Computed values

Task: estimate the result of a mean-field microkinetic model on optB88-vdW//rev-vdW-DF2 (worse than guessing on published processes) for thermal ALD of MoSi2 on Mo/Si-terminated tetragonal MoSi2(110) from MoH2Cp2, then SiHCl3, then H2 (doses: 10 Pa for 2 s then 100 Pa for 10 s then 100 Pa for 10 s, with 5 s purges) (remark: this model missed its lab check; the precursor already loosens a ligand as it lands; the model has no sink for the precursor's carbon, so any that stays limits growth; some by-products' volatility is assumed; no growth of MoSi2, with solid C favoured; that may be false, as this functional puts deposition too far uphill).
Answer: net Mo gain per ALD cycle at a substrate temperature of 100 °C 0.00 atoms/nm², net Si gain per ALD cycle at a substrate temperature of 100 °C 0.00 atoms/nm², net Mo gain per ALD cycle at a substrate temperature of 200 °C 0.00 atoms/nm², net Si gain per ALD cycle at a substrate temperature of 200 °C 0.00 atoms/nm², net Mo gain per ALD cycle at a substrate temperature of 300 °C 0.00 atoms/nm² and net Si gain per ALD cycle at a substrate temperature of 300 °C 0.00 atoms/nm²